compound	space group	theory	formation energy per atom [eV atom⁻¹]
AgSiY	Pnma	DFT (r2SCAN)	-0.6